Compound	Symmetry	Case	Functional	Remark	Result
(100)-oriented tetragonal CaAgNiP2 surface	I-4m2	4.0 Å film	PBE	doubtful: it includes the strain energy of another functional's geometry	surface energy 0.81 J/m^2
(110)-oriented α-Cr surface	-	6.0 Å film	PBE	doubtful	N(E) within ~0.2 eV of E_F 1.219 states/eV per atom
hexagonal W2MoN3	P-62m	-	PBE	-	lattice parameter a 4.973 Å; lattice parameter c 2.884 Å; crystal density 13.60 g/cm^3; average nearest-neighbor distance 2.192 Å; minimum distance between any two atoms 2.186 Å
Pt2Pd4Si3	Amm2	Zn substituting for Pd (site 1 of 3), 1 in 16	PBEsol	-	substitution energy 1.18 eV